Relaxed structures from a DFT study of these cases:
- a 2-atom Mg cluster on hydroxylated α-Al2O3(0001), with 15.3 bridging OH per nm²
- a single Mg adatom on hydroxylated α-Al2O3(0001), with 15.3 bridging OH per nm²
- a 3-atom Mg cluster on hydroxylated α-Al2O3(0001), with 15.3 bridging OH per nm²
- a 4-atom Mg cluster on hydroxylated α-Al2O3(0001), with 15.3 bridging OH per nm²
- a 5-atom Mg cluster on hydroxylated α-Al2O3(0001), with 15.3 bridging OH per nm²
- a 6-atom Mg cluster on hydroxylated α-Al2O3(0001), with 15.3 bridging OH per nm²

They can include metastable forms and reference structures, such as a clean host or a free molecule. Learned potentials proposed many of the starting structures, and made any amorphous part.

A slab (Al49H21Mg5O84), relaxed in r2SCAN+rVV10 with the first 35 atoms held:
159
Lattice="12.5758 0 0 -6.2879 10.891 0 0 0 26" pbc="T T F"
Al 0.001 0 2
Al 8.085 1.556 2
Al 3.594 3.112 2
Al -0.897 4.668 2
Al 7.187 6.224 2
Al 2.696 7.78 2
Al -1.796 9.336 2
O 11.002 0.59 2.137
O 1.299 1.069 2.137
O 3.871 1.453 2.137
O 6.511 2.146 2.137
O 9.383 2.625 2.137
O -0.621 3.009 2.137
O 2.019 3.702 2.137
O 4.892 4.181 2.137
O 7.464 4.565 2.137
O -2.472 5.258 2.137
O 0.401 5.737 2.137
O 2.972 6.121 2.137
O 5.612 6.814 2.137
O -4.091 7.293 2.137
O -1.519 7.677 2.137
O 1.121 8.369 2.137
O 3.994 8.848 2.137
O 6.565 9.233 2.137
O -3.37 9.925 2.137
O -0.498 10.404 2.137
O 2.074 10.788 2.137
Al 5.39 1.038 3.002
Al 0.899 2.594 3.002
Al 8.984 4.149 3.002
Al 4.492 5.705 3.002
Al 0.001 7.261 3.002
Al -4.49 8.817 3.002
Al 3.594 10.373 3.002
Al 2.695 0.518 3.281
Al 10.778 2.074 3.281
Al 6.29 3.63 3.28
Al 1.797 5.187 3.278
Al -2.696 6.742 3.28
Al 5.392 8.299 3.281
Al 0.899 9.856 3.282
O 4.279 0.065 4.284
O 6.789 0.557 4.282
O 9.597 0.932 4.279
O -0.216 1.622 4.282
O 2.297 2.115 4.273
O 5.107 2.487 4.276
O 7.867 3.175 4.28
O 10.38 3.668 4.275
O 0.611 4.049 4.28
O 3.378 4.733 4.277
O 5.891 5.228 4.275
O 8.698 5.599 4.276
O -1.114 6.29 4.279
O 1.399 6.785 4.281
O 4.207 7.157 4.275
O 6.972 7.847 4.277
O -3.09 8.339 4.278
O -0.285 8.712 4.285
O 2.478 9.401 4.282
O 4.993 9.897 4.281
O -4.774 10.269 4.277
Al 3.597 3.106 5.139
Al -0.91 4.663 5.15
Al 2.7 7.785 5.148
Al 0.005 -0.001 5.158
Al 8.087 1.555 5.157
Al 7.191 6.225 5.154
Al -1.802 9.335 5.157
Al 5.39 1.032 5.618
Al 0.887 2.584 5.608
Al 8.974 4.147 5.617
Al 4.508 5.706 5.601
Al -0.011 7.274 5.603
Al -4.492 8.82 5.614
Al 3.601 10.379 5.618
O 2.205 3.595 6.445
O 8.367 0.119 6.468
O 11.188 0.488 6.477
O 1.112 0.964 6.467
O 3.867 1.675 6.463
O 6.691 2.027 6.472
O 9.193 2.517 6.467
O -0.621 3.239 6.47
O 4.705 4.074 6.461
O 7.454 4.787 6.462
O -2.286 5.146 6.457
O 0.207 5.649 6.468
O 2.977 6.347 6.45
O 5.8 6.708 6.455
O 8.295 7.184 6.457
O -1.523 7.894 6.479
O 1.306 8.245 6.485
O 3.816 8.741 6.464
O 6.57 9.463 6.465
O -3.184 9.817 6.468
O -0.675 10.286 6.481
Al 1.798 5.197 7.277
Al 2.695 0.524 7.417
Al 10.765 2.081 7.413
Al 6.295 3.628 7.409
Al -2.725 6.723 7.388
Al 5.411 8.306 7.402
Al 0.921 9.85 7.385
Al -0.011 0.022 7.73
Al 8.053 1.572 7.731
Al 3.599 3.124 7.701
Al -0.911 4.689 7.729
Al 7.148 6.241 7.728
Al 2.731 7.796 7.728
Al -1.819 9.348 7.724
O 4.25 7.317 8.548
O 6.929 0.414 8.607
O 9.582 1.122 8.608
O -0.389 1.575 8.575
O 2.437 2.051 8.574
O 5.111 2.665 8.574
O 7.651 3.094 8.623
H 0.801 3.297 8.605
O -2.04 3.572 8.592
O 0.677 4.27 8.596
O 3.178 4.694 8.578
O 6 5.121 8.581
H 3.958 5.286 8.6
O 8.68 5.755 8.556
O -1.378 6.182 8.638
O 6.774 7.77 8.615
O -2.964 8.223 8.583
O -0.271 8.804 8.614
O 2.27 9.301 8.619
O 5.142 9.786 8.605
O -4.763 10.457 8.586
O -2.213 10.865 8.628
H 4.81 0.607 8.681
H 8.396 3.716 8.662
O 1.617 6.642 8.667
H 7.533 8.376 8.65
H 3.017 9.918 8.701
H -0.821 6.958 8.755
H 0.828 7.199 8.755
H 7.305 0.181 9.46
H 9.676 1.432 9.514
H -0.583 1.584 9.526
H 2.629 1.9 9.507
H 5.241 2.878 9.5
H -1.821 3.422 9.528
H 6.242 4.921 9.49
H 8.872 5.917 9.479
H 4.4 7.405 9.494
H -2.741 8.008 9.491
H -0.151 9.176 9.493
H 5.455 9.493 9.465
H -4.595 10.697 9.499
Mg 1.848 5.096 10.142
Mg -0.247 3.115 11.959
Mg 4.107 5.862 12.384
Mg 2.779 3.165 12.511
Mg 1.257 5.449 13.25

A slab (Al49H21Mg5O84), relaxed in r2SCAN+rVV10 with the first 35 atoms held:
159
Lattice="12.5758 0 0 -6.2879 10.891 0 0 0 26" pbc="T T F"
Al 0.001 0 2
Al 8.085 1.556 2
Al 3.594 3.112 2
Al -0.897 4.668 2
Al 7.187 6.224 2
Al 2.696 7.78 2
Al -1.796 9.336 2
O 11.002 0.59 2.137
O 1.299 1.069 2.137
O 3.871 1.453 2.137
O 6.511 2.146 2.137
O 9.383 2.625 2.137
O -0.621 3.009 2.137
O 2.019 3.702 2.137
O 4.892 4.181 2.137
O 7.464 4.565 2.137
O -2.472 5.258 2.137
O 0.401 5.737 2.137
O 2.972 6.121 2.137
O 5.612 6.814 2.137
O -4.091 7.293 2.137
O -1.519 7.677 2.137
O 1.121 8.369 2.137
O 3.994 8.848 2.137
O 6.565 9.233 2.137
O -3.37 9.925 2.137
O -0.498 10.404 2.137
O 2.074 10.788 2.137
Al 5.39 1.038 3.002
Al 0.899 2.594 3.002
Al 8.984 4.149 3.002
Al 4.492 5.705 3.002
Al 0.001 7.261 3.002
Al -4.49 8.817 3.002
Al 3.594 10.373 3.002
Al 2.695 0.518 3.281
Al 10.778 2.074 3.281
Al 6.29 3.63 3.28
Al 1.797 5.187 3.278
Al -2.696 6.742 3.28
Al 5.392 8.299 3.281
Al 0.899 9.856 3.281
O 4.279 0.065 4.284
O 6.789 0.557 4.282
O 9.597 0.932 4.279
O -0.215 1.622 4.281
O 2.297 2.115 4.274
O 5.107 2.487 4.276
O 7.867 3.175 4.28
O 10.38 3.668 4.275
O 0.611 4.048 4.28
O 3.378 4.733 4.278
O 5.891 5.228 4.275
O 8.698 5.599 4.276
O -1.114 6.291 4.279
O 1.399 6.785 4.28
O 4.207 7.157 4.275
O 6.972 7.847 4.277
O -3.09 8.339 4.278
O -0.285 8.712 4.285
O 2.478 9.401 4.282
O 4.993 9.897 4.28
O -4.774 10.269 4.277
Al 3.598 3.106 5.14
Al -0.91 4.664 5.149
Al 2.7 7.785 5.148
Al 0.005 0 5.158
Al 8.087 1.555 5.157
Al 7.191 6.225 5.153
Al -1.802 9.335 5.157
Al 5.39 1.032 5.618
Al 0.887 2.584 5.608
Al 8.974 4.147 5.616
Al 4.507 5.707 5.601
Al -0.011 7.274 5.602
Al -4.492 8.82 5.614
Al 3.601 10.379 5.617
O 2.205 3.595 6.447
O 2.977 6.347 6.45
O 8.367 0.119 6.468
O 11.188 0.488 6.476
O 1.113 0.964 6.467
O 3.867 1.675 6.463
O 6.691 2.028 6.472
O 9.193 2.517 6.466
O -0.622 3.239 6.468
O 4.705 4.074 6.462
O 7.454 4.787 6.461
O -2.286 5.147 6.456
O 0.206 5.649 6.467
O 5.799 6.708 6.455
O 8.294 7.184 6.456
O -1.523 7.894 6.478
O 1.306 8.246 6.483
O 3.817 8.74 6.463
O 6.569 9.463 6.465
O -3.184 9.818 6.468
O -0.675 10.286 6.481
Al 1.797 5.197 7.277
Al 2.695 0.524 7.417
Al 10.765 2.08 7.413
Al 6.295 3.628 7.408
Al -2.725 6.723 7.388
Al 5.411 8.306 7.403
Al 0.921 9.849 7.385
Al -0.011 0.022 7.73
Al 8.053 1.572 7.732
Al 3.598 3.126 7.703
Al -0.912 4.688 7.728
Al 7.148 6.241 7.727
Al 2.731 7.796 7.726
Al -1.819 9.347 7.723
O 4.249 7.316 8.549
O 6.93 0.414 8.608
O 9.582 1.121 8.607
O -0.389 1.575 8.574
O 2.438 2.051 8.577
O 5.111 2.664 8.574
O 7.651 3.094 8.623
H 0.8 3.298 8.606
O -2.041 3.571 8.591
O 0.676 4.27 8.595
O 3.177 4.694 8.582
O 6.002 5.12 8.584
H 3.956 5.288 8.605
O 8.68 5.755 8.555
O -1.38 6.181 8.638
O 6.774 7.77 8.615
O -2.963 8.223 8.583
H 7.532 8.376 8.65
O -0.271 8.804 8.613
O 2.27 9.3 8.617
O 5.141 9.786 8.605
O -4.763 10.457 8.586
O -2.212 10.865 8.628
H 4.812 0.606 8.68
H 8.398 3.715 8.66
O 1.613 6.643 8.66
H 0.825 7.201 8.745
H 3.016 9.918 8.7
H -0.823 6.955 8.763
H 7.309 0.178 9.459
H 9.68 1.428 9.514
H -0.581 1.589 9.525
H 2.638 1.893 9.507
H 5.247 2.877 9.499
H -1.821 3.419 9.527
H 6.26 4.912 9.486
H 8.875 5.918 9.478
H 4.391 7.411 9.496
H -2.74 8.008 9.49
H -0.149 9.174 9.492
H 5.451 9.495 9.467
H -4.596 10.695 9.499
Mg 1.838 5.109 10.14
Mg -0.262 3.105 11.954
Mg 3.995 6.003 12.428
Mg 2.746 3.277 12.59
Mg 1.125 5.535 13.188

A slab (Al49H21Mg5O84), relaxed in PBEsol with the first 35 atoms held:
159
Lattice="12.5758 0 0 -6.2879 10.891 0 0 0 26" pbc="T T F"
Al 0.001 0 2
Al 8.085 1.556 2
Al 3.594 3.112 2
Al -0.897 4.668 2
Al 7.187 6.224 2
Al 2.696 7.78 2
Al -1.796 9.336 2
O 11.002 0.59 2.137
O 1.299 1.069 2.137
O 3.871 1.453 2.137
O 6.511 2.146 2.137
O 9.383 2.625 2.137
O -0.621 3.009 2.137
O 2.019 3.702 2.137
O 4.892 4.181 2.137
O 7.464 4.565 2.137
O -2.472 5.258 2.137
O 0.401 5.737 2.137
O 2.972 6.121 2.137
O 5.612 6.814 2.137
O -4.091 7.293 2.137
O -1.519 7.677 2.137
O 1.121 8.369 2.137
O 3.994 8.848 2.137
O 6.565 9.233 2.137
O -3.37 9.925 2.137
O -0.498 10.404 2.137
O 2.074 10.788 2.137
Al 5.39 1.038 3.002
Al 0.899 2.594 3.002
Al 8.984 4.149 3.002
Al 4.492 5.705 3.002
Al 0.001 7.261 3.002
Al -4.49 8.817 3.002
Al 3.594 10.373 3.002
Al 2.695 0.518 3.293
Al 10.779 2.074 3.293
Al 6.29 3.63 3.292
Al 1.796 5.187 3.291
Al -2.696 6.742 3.292
Al 5.392 8.299 3.293
Al 0.899 9.856 3.294
O 4.277 0.067 4.295
O 6.787 0.554 4.293
O 9.601 0.932 4.289
O -0.217 1.625 4.292
O 2.295 2.112 4.284
O 5.11 2.486 4.287
O 7.865 3.177 4.291
O 10.377 3.666 4.285
O 0.613 4.049 4.29
O 3.377 4.736 4.287
O 5.889 5.225 4.285
O 8.701 5.599 4.286
O -1.116 6.293 4.29
O 1.398 6.782 4.29
O 4.211 7.157 4.285
O 6.97 7.849 4.287
O -3.092 8.336 4.289
O -0.283 8.712 4.294
O 2.477 9.404 4.293
O 4.993 9.895 4.291
O -4.771 10.268 4.287
Al 0.006 0.001 5.17
Al 8.087 1.554 5.169
Al 3.597 3.106 5.152
Al -0.91 4.663 5.164
Al 7.19 6.225 5.166
Al 2.701 7.783 5.16
Al -1.802 9.335 5.168
Al 5.388 1.032 5.631
Al 0.887 2.587 5.623
Al 8.973 4.146 5.629
Al 4.505 5.705 5.614
Al -0.011 7.273 5.615
Al -4.493 8.821 5.626
Al 3.602 10.379 5.63
O 8.368 0.121 6.485
O 11.189 0.489 6.496
O 1.114 0.964 6.487
O 3.864 1.676 6.482
O 6.691 2.026 6.491
O 9.192 2.516 6.486
O -0.625 3.24 6.486
O 2.207 3.597 6.465
O 4.708 4.073 6.479
O 7.451 4.788 6.479
O -2.287 5.145 6.477
O 0.204 5.648 6.487
O 2.977 6.349 6.468
O 5.799 6.708 6.476
O 8.293 7.183 6.475
O -1.526 7.894 6.494
O 1.308 8.246 6.5
O 3.819 8.739 6.483
O 6.568 9.464 6.483
O -3.184 9.818 6.488
O -0.673 10.283 6.499
Al 1.796 5.2 7.31
Al 2.695 0.525 7.443
Al 10.765 2.083 7.437
Al 6.295 3.626 7.429
Al -2.728 6.721 7.406
Al 5.412 8.306 7.425
Al 0.924 9.848 7.4
Al 3.597 3.129 7.727
Al -1.82 9.348 7.747
Al -0.013 0.022 7.756
Al 8.051 1.572 7.76
Al -0.912 4.691 7.759
Al 7.145 6.242 7.754
Al 2.731 7.796 7.754
O 6.924 0.403 8.642
O 9.583 1.108 8.639
O -0.381 1.586 8.6
O 2.423 2.057 8.606
O 5.113 2.646 8.602
H 0.809 3.27 8.624
O -2.052 3.574 8.63
O 0.68 4.259 8.626
O 3.187 4.705 8.611
O 5.989 5.117 8.617
H 3.978 5.309 8.625
O 8.68 5.737 8.583
O 4.253 7.299 8.579
O -2.978 8.223 8.613
O -0.266 8.773 8.642
O 2.275 9.31 8.65
O 5.132 9.783 8.638
O -4.762 10.446 8.618
H 4.824 0.626 8.7
O 7.653 3.102 8.655
H 8.412 3.733 8.673
O -1.378 6.197 8.67
O 1.606 6.646 8.696
H -0.817 6.995 8.743
O 6.778 7.778 8.651
H 7.554 8.388 8.668
H 3.038 9.935 8.711
O -2.207 10.87 8.66
H 0.81 7.219 8.769
H 7.361 0.134 9.468
H 9.693 1.444 9.547
H 2.633 1.917 9.55
H 5.234 2.89 9.533
H 6.289 4.88 9.51
H 8.886 5.931 9.507
H 4.389 7.407 9.536
H -2.708 7.978 9.51
H -0.139 9.172 9.519
H 5.492 9.464 9.483
H -4.597 10.724 9.531
H -0.58 1.605 9.566
H -1.788 3.399 9.565
Mg 1.851 5.095 10.182
Mg -0.226 2.998 11.878
Mg 2.793 3.138 12.519
Mg 4.008 5.889 12.502
Mg 1.162 5.356 13.254

A slab (Al49H21Mg5O84), relaxed in rev-vdW-DF2 with the first 35 atoms held:
159
Lattice="12.5758 0 0 -6.2879 10.891 0 0 0 26" pbc="T T F"
Al 0.001 0 2
Al 8.085 1.556 2
Al 3.594 3.112 2
Al -0.897 4.668 2
Al 7.187 6.224 2
Al 2.696 7.78 2
Al -1.796 9.336 2
O 11.002 0.59 2.137
O 1.299 1.069 2.137
O 3.871 1.453 2.137
O 6.511 2.146 2.137
O 9.383 2.625 2.137
O -0.621 3.009 2.137
O 2.019 3.702 2.137
O 4.892 4.181 2.137
O 7.464 4.565 2.137
O -2.472 5.258 2.137
O 0.401 5.737 2.137
O 2.972 6.121 2.137
O 5.612 6.814 2.137
O -4.091 7.293 2.137
O -1.519 7.677 2.137
O 1.121 8.369 2.137
O 3.994 8.848 2.137
O 6.565 9.233 2.137
O -3.37 9.925 2.137
O -0.498 10.404 2.137
O 2.074 10.788 2.137
Al 5.39 1.038 3.002
Al 0.899 2.594 3.002
Al 8.984 4.149 3.002
Al 4.492 5.705 3.002
Al 0.001 7.261 3.002
Al -4.49 8.817 3.002
Al 3.594 10.373 3.002
Al 2.695 0.519 3.301
Al 10.779 2.074 3.301
Al 6.29 3.631 3.301
Al 1.797 5.187 3.299
Al -2.696 6.742 3.3
Al 5.392 8.299 3.301
Al 0.899 9.856 3.302
O 4.276 0.066 4.305
O 6.789 0.553 4.302
O 9.6 0.933 4.299
O -0.218 1.624 4.302
O 2.297 2.112 4.293
O 5.11 2.488 4.296
O 7.865 3.176 4.301
O 10.379 3.665 4.295
O 0.612 4.05 4.3
O 3.376 4.735 4.297
O 5.891 5.225 4.295
O 8.7 5.6 4.296
O -1.117 6.292 4.3
O 1.399 6.782 4.301
O 4.211 7.158 4.294
O 6.97 7.848 4.298
O -3.09 8.336 4.299
O -0.283 8.714 4.305
O 2.476 9.403 4.303
O 4.994 9.895 4.301
O -4.771 10.27 4.298
Al 0.006 0 5.184
Al 8.087 1.555 5.183
Al 3.596 3.107 5.166
Al -0.91 4.664 5.177
Al 7.191 6.225 5.18
Al 2.701 7.784 5.175
Al -1.802 9.335 5.183
Al 5.389 1.032 5.648
Al 0.888 2.587 5.638
Al 8.974 4.147 5.646
Al 4.506 5.705 5.631
Al -0.011 7.273 5.632
Al -4.492 8.821 5.643
Al 3.602 10.379 5.646
O 8.366 0.118 6.506
O 11.188 0.491 6.515
O 1.114 0.965 6.507
O 3.865 1.674 6.502
O 6.691 2.029 6.51
O 9.195 2.516 6.506
O -0.625 3.236 6.507
O 2.205 3.598 6.483
O 4.709 4.073 6.5
O 7.452 4.785 6.5
O -2.288 5.146 6.497
O 0.206 5.649 6.507
O 2.977 6.347 6.488
O 5.798 6.711 6.495
O 8.295 7.184 6.496
O -1.525 7.892 6.519
O 1.306 8.249 6.521
O 3.82 8.741 6.503
O 6.568 9.462 6.504
O -3.184 9.82 6.507
O -0.672 10.284 6.521
Al 1.796 5.199 7.336
Al -2.726 6.721 7.435
Al 0.924 9.849 7.43
Al 2.696 0.525 7.467
Al 10.765 2.081 7.461
Al 6.296 3.627 7.457
Al 5.412 8.306 7.451
Al -0.012 0.023 7.781
Al 8.052 1.572 7.784
Al 3.597 3.129 7.754
Al -0.909 4.688 7.783
Al 7.145 6.241 7.781
Al 2.731 7.796 7.78
Al -1.82 9.348 7.775
O -0.379 1.585 8.634
O 2.425 2.057 8.636
O 5.113 2.648 8.632
O 3.185 4.702 8.64
O 5.989 5.12 8.645
O 8.679 5.74 8.616
O 4.252 7.303 8.61
O -2.976 8.225 8.644
O -4.761 10.447 8.648
O 6.919 0.413 8.669
H 4.824 0.62 8.743
O 9.583 1.108 8.667
O 7.656 3.099 8.686
H 0.81 3.275 8.661
O -2.053 3.574 8.656
H 8.411 3.729 8.72
O 0.678 4.259 8.657
H 3.974 5.304 8.66
O -1.379 6.186 8.704
O 1.606 6.648 8.725
O 6.78 7.777 8.679
H 7.55 8.387 8.709
O -0.269 8.784 8.679
O 2.277 9.309 8.679
O 5.131 9.789 8.669
O -2.207 10.869 8.69
H -0.816 6.972 8.814
H 0.814 7.221 8.807
H 3.034 9.934 8.754
H 7.312 0.169 9.523
H 8.872 5.927 9.545
H 5.462 9.492 9.533
H 9.679 1.423 9.583
H -0.58 1.583 9.596
H 2.63 1.914 9.58
H 5.239 2.873 9.567
H -1.811 3.416 9.596
H 6.258 4.907 9.554
H 4.387 7.417 9.567
H -2.738 8.007 9.557
H -0.148 9.168 9.564
H -4.594 10.703 9.567
Mg 1.844 5.099 10.237
Mg -0.248 2.979 11.996
Mg 2.86 3.096 12.51
Mg 4.127 5.893 12.47
Mg 1.257 5.345 13.345

A slab (Al49H21Mg6O84), relaxed in r2SCAN+rVV10 with the first 35 atoms held:
160
Lattice="12.5758 0 0 -6.2879 10.891 0 0 0 26" pbc="T T F"
Al 0.001 0 2
Al 8.085 1.556 2
Al 3.594 3.112 2
Al -0.897 4.668 2
Al 7.187 6.224 2
Al 2.696 7.78 2
Al -1.796 9.336 2
O 11.002 0.59 2.137
O 1.299 1.069 2.137
O 3.871 1.453 2.137
O 6.511 2.146 2.137
O 9.383 2.625 2.137
O -0.621 3.009 2.137
O 2.019 3.702 2.137
O 4.892 4.181 2.137
O 7.464 4.565 2.137
O -2.472 5.258 2.137
O 0.401 5.737 2.137
O 2.972 6.121 2.137
O 5.612 6.814 2.137
O -4.091 7.293 2.137
O -1.519 7.677 2.137
O 1.121 8.369 2.137
O 3.994 8.848 2.137
O 6.565 9.233 2.137
O -3.37 9.925 2.137
O -0.498 10.404 2.137
O 2.074 10.788 2.137
Al 5.39 1.038 3.002
Al 0.899 2.594 3.002
Al 8.984 4.149 3.002
Al 4.492 5.705 3.002
Al 0.001 7.261 3.002
Al -4.49 8.817 3.002
Al 3.594 10.373 3.002
Al 2.694 0.518 3.28
Al 10.783 2.076 3.277
Al 6.288 3.634 3.279
Al 1.797 5.187 3.28
Al -2.695 6.743 3.28
Al 5.392 8.297 3.279
Al 0.898 9.853 3.277
O 4.276 0.068 4.284
O 6.787 0.561 4.284
O 9.599 0.933 4.274
O -0.215 1.623 4.277
O 2.298 2.112 4.278
O 5.108 2.487 4.286
O 7.868 3.18 4.28
O 10.382 3.672 4.277
O 0.619 4.045 4.276
O 3.378 4.734 4.284
O 5.889 5.221 4.282
O 8.698 5.598 4.282
O -1.113 6.292 4.281
O 1.397 6.784 4.279
O 4.209 7.154 4.279
O 6.969 7.845 4.281
O -3.096 8.335 4.277
O -0.282 8.717 4.284
O 2.478 9.404 4.281
O 4.989 9.893 4.277
O -4.773 10.265 4.279
Al 8.09 1.56 5.129
Al 2.699 7.776 5.145
Al 3.588 3.11 5.154
Al -0.892 4.668 5.152
Al 7.183 6.224 5.156
Al -1.805 9.331 5.15
Al -6.284 10.89 5.151
Al 5.382 1.048 5.611
Al 0.899 2.592 5.611
Al 8.989 4.164 5.607
Al 4.487 5.701 5.617
Al -0.006 7.259 5.614
Al -4.501 8.812 5.62
Al 3.604 10.368 5.6
O 11.186 0.486 6.448
O 8.367 0.127 6.455
O 1.106 0.956 6.456
O 3.863 1.667 6.473
O 6.708 2.044 6.485
O 9.212 2.525 6.454
O -0.616 3.24 6.455
O 2.208 3.586 6.462
O 4.707 4.059 6.468
O 7.463 4.776 6.472
O -2.281 5.154 6.46
O 0.222 5.631 6.464
O 2.962 6.34 6.462
O 5.796 6.697 6.46
O 8.299 7.178 6.465
O -1.521 7.909 6.46
O 1.307 8.265 6.464
O 3.799 8.735 6.46
O 6.549 9.451 6.458
O -3.185 9.811 6.461
O -0.685 10.316 6.476
Al 0.892 9.859 7.335
Al 2.66 0.501 7.396
Al 10.817 2.083 7.387
Al 6.281 3.638 7.389
Al 1.8 5.175 7.41
Al -2.689 6.744 7.405
Al 5.389 8.284 7.408
Al 12.534 0.008 7.726
Al 8.14 1.591 7.676
Al 3.573 3.114 7.724
Al -0.913 4.694 7.726
Al 7.167 6.244 7.734
Al 2.673 7.775 7.714
Al -1.818 9.357 7.73
H 3.18 9.873 8.475
O 7.055 0.472 8.648
O 9.639 1.105 8.561
O -0.417 1.541 8.608
O 2.431 1.998 8.592
O 5.137 2.598 8.599
O -2.051 3.562 8.58
H 8.456 3.763 8.563
O 0.623 4.219 8.572
O 3.177 4.635 8.619
O 6.022 5.096 8.574
O 8.709 5.761 8.563
O -1.317 6.212 8.621
O 1.535 6.685 8.605
O 4.2 7.328 8.573
O 6.748 7.757 8.618
O -2.937 8.223 8.602
O -0.251 8.947 8.562
O 2.331 9.385 8.59
O 5.083 9.784 8.562
O -4.804 10.418 8.559
O -2.3 10.845 8.64
H 0.343 2.146 8.652
O 7.729 3.107 8.656
H 3.913 5.267 8.664
H -0.552 6.808 8.659
H 7.482 8.391 8.677
H 4.559 0.709 8.809
H 6.233 0.963 8.796
H 9.83 1.337 9.481
H 2.669 1.793 9.5
H 5.209 2.872 9.531
H -1.781 3.332 9.474
H 0.782 4.437 9.49
H 6.185 4.946 9.514
H 8.866 5.929 9.495
H 1.832 6.483 9.497
H 4.35 7.546 9.5
H -2.632 7.976 9.479
H -0.168 8.983 9.525
H 5.253 9.601 9.495
H -4.621 10.596 9.482
Mg 1.715 10.454 10.258
Mg 7.74 3.014 10.873
Mg 5.806 1.103 12.216
Mg 3.741 9.059 12.338
Mg 8.775 0.896 12.878
Mg 0.818 9.199 12.896

A slab (Al49H21Mg6O84), relaxed in r2SCAN+rVV10 with the first 35 atoms held:
160
Lattice="12.5758 0 0 -6.2879 10.891 0 0 0 26" pbc="T T F"
Al 0.001 0 2
Al 8.085 1.556 2
Al 3.594 3.112 2
Al -0.897 4.668 2
Al 7.187 6.224 2
Al 2.696 7.78 2
Al -1.796 9.336 2
O 11.002 0.59 2.137
O 1.299 1.069 2.137
O 3.871 1.453 2.137
O 6.511 2.146 2.137
O 9.383 2.625 2.137
O -0.621 3.009 2.137
O 2.019 3.702 2.137
O 4.892 4.181 2.137
O 7.464 4.565 2.137
O -2.472 5.258 2.137
O 0.401 5.737 2.137
O 2.972 6.121 2.137
O 5.612 6.814 2.137
O -4.091 7.293 2.137
O -1.519 7.677 2.137
O 1.121 8.369 2.137
O 3.994 8.848 2.137
O 6.565 9.233 2.137
O -3.37 9.925 2.137
O -0.498 10.404 2.137
O 2.074 10.788 2.137
Al 5.39 1.038 3.002
Al 0.899 2.594 3.002
Al 8.984 4.149 3.002
Al 4.492 5.705 3.002
Al 0.001 7.261 3.002
Al -4.49 8.817 3.002
Al 3.594 10.373 3.002
Al 2.695 0.519 3.281
Al 10.781 2.075 3.281
Al 6.29 3.628 3.279
Al 1.795 5.186 3.281
Al -2.691 6.743 3.279
Al 5.39 8.302 3.279
Al 0.897 9.855 3.279
O 4.276 0.066 4.279
O 6.788 0.558 4.274
O 9.598 0.932 4.277
O -0.214 1.623 4.279
O 2.296 2.117 4.28
O 5.106 2.493 4.279
O 7.868 3.179 4.28
O 10.381 3.67 4.276
O 0.618 4.043 4.28
O 3.377 4.736 4.287
O 5.887 5.231 4.284
O 8.7 5.599 4.275
O -1.113 6.289 4.278
O 1.404 6.779 4.279
O 4.208 7.154 4.288
O 6.965 7.844 4.282
O -3.095 8.337 4.278
O -0.283 8.71 4.276
O 2.481 9.403 4.278
O 4.992 9.892 4.279
O -4.775 10.266 4.278
Al 3.592 3.109 5.148
Al 7.193 6.225 5.129
Al 2.69 7.785 5.143
Al 0.001 0.003 5.154
Al 8.086 1.551 5.151
Al -0.896 4.666 5.153
Al -1.794 9.333 5.156
Al 5.386 1.028 5.609
Al 0.896 2.594 5.62
Al 8.99 4.143 5.609
Al 4.486 5.71 5.612
Al -0.006 7.26 5.612
Al -4.485 8.823 5.612
Al 3.592 10.38 5.614
O 1.31 8.257 6.45
O 8.358 0.119 6.46
O 11.194 0.482 6.457
O 1.12 0.961 6.467
O 3.867 1.677 6.457
O 6.696 2.029 6.45
O 9.196 2.515 6.461
O -0.625 3.233 6.461
O 2.209 3.595 6.483
O 4.704 4.087 6.479
O 7.448 4.788 6.452
O -2.29 5.147 6.459
O 0.213 5.627 6.455
O 2.981 6.333 6.499
O 5.779 6.704 6.51
O 8.298 7.182 6.455
O -1.523 7.9 6.46
O 3.808 8.734 6.464
O 6.57 9.452 6.461
O -3.182 9.814 6.462
O -0.682 10.293 6.46
Al 2.701 0.508 7.409
Al 10.781 2.072 7.401
Al 6.288 3.606 7.355
Al 1.768 5.181 7.404
Al -2.674 6.744 7.408
Al 5.392 8.337 7.371
Al 0.896 9.853 7.397
Al -0.007 0.038 7.731
Al 8.066 1.575 7.727
Al 3.582 3.098 7.716
Al -0.927 4.682 7.725
Al 7.22 6.223 7.669
Al 2.66 7.788 7.702
Al -1.816 9.35 7.733
O 5.135 2.696 8.549
O 6.927 0.452 8.591
O 9.601 1.099 8.564
O -0.431 1.547 8.621
O 2.457 1.999 8.616
O 7.659 3.126 8.586
O 10.513 3.558 8.593
H 8.435 3.713 8.624
O 0.616 4.221 8.577
H 3.951 5.235 8.597
O 8.723 5.769 8.553
O -1.316 6.208 8.611
O 1.538 6.67 8.575
O 6.754 7.722 8.637
O -2.964 8.227 8.588
O -0.272 8.879 8.562
O 2.278 9.315 8.607
O 5.146 9.792 8.571
H 3.001 9.966 8.627
O -4.765 10.431 8.566
O -2.213 10.874 8.617
H 4.833 0.589 8.663
H 0.308 2.175 8.689
O 3.193 4.634 8.677
O 6.082 5.175 8.696
H -0.566 6.825 8.652
O 4.198 7.413 8.714
H 7.489 8.354 8.758
H 6.53 4.658 9.392
H 4.001 8.037 9.439
H 7.22 0.227 9.477
H 9.791 1.268 9.487
H 2.79 1.728 9.478
H 5.274 2.839 9.498
H -1.755 3.322 9.471
H 0.709 4.47 9.51
H 8.847 5.946 9.49
H 1.705 6.505 9.514
H -2.708 7.994 9.485
H -0.108 9.074 9.485
H 5.363 9.649 9.509
H -4.626 10.601 9.5
Mg 5.681 6.711 10.129
Mg 3.026 4.521 10.892
Mg 5.663 4.017 12.245
Mg 5.87 9.128 12.329
Mg 7.33 6.603 12.764
Mg 4.26 6.595 12.854
